Simulation summary

According to r²SCAN+rVV10, graphite(0001) with adsorbed HBr (undissociated, 0.77 molecules/nm²) has a shortest nonbonded distance from adsorbate H to surface C of 2.41 Å and a largest change in Br-H bond length on adsorption of 0.007 Å.